Computed values

r2SCAN+U predicts that CoMn2TiO6 in R3, no. 146 has a mean atomic volume of 10.3 Å³/atom.